Rh-Zn-In compound Rh₂ZnIn (space group P4/mmm) | HSE12s | calculated electronic band gap: 0.00 eV
In₂Al₂PBi₃ (space group R3m) | HSE06 | calculated electronic band gap: 0.00 eV
MgZnSeS (space group P1), +1.2% biaxial strain in the (001) plane | HSE06 | calculated electronic band gap: 2.91 eV
hafnium tungsten titanium nitride (HfWTiN₃) (space group P3̄m1) | PBEsol+DMFT | calculated electronic band gap: 0.00 eV
CdZnSeTe (space group R3m), +0.8% biaxial strain in the (10-10) plane | DD-RSH-CAM | calculated electronic band gap: 1.66 eV
ordered Sn₀.₆Si₀.₃Ge₀.₁ (space group R3m), +0.5% uniaxial strain along [11-20] | optB86b-vdW | calculated electronic band gap: 0.00 eV
Bi₂O₃ (bismuth sesquioxide) (space group R3̄c) | HSE06 | calculated electronic band gap: 3.41 eV [measured: Bi2O3 (δ): band gap 2.75 eV (indirect)]
lithium tin bromide (LiSnBr₃) (space group P2₁/m) | optB88-vdW | calculated electronic band gap: 2.48 eV
Ti-Zn compound Ti₄Zn (space group I4/mmm) | HSE06 (remark: doubtful: it relaxed to a cell whose proportions differ from the given one's by over 8%) | calculated electronic band gap: 0.00 eV
RbB₃S₅ (space group P1), on the lattice of KB3S5 | HSE06 | calculated electronic band gap: 3.52 eV
HfBe2 (space group P6/mmm) | HSE06 | calculated electronic band gap: 0.00 eV
ordered Sc₀.₇₅Ga₀.₂₅N (space group Cmmm), -1.5% biaxial strain in the (010) plane, other dimensions held | N12-SX | calculated electronic band gap: 1.53 eV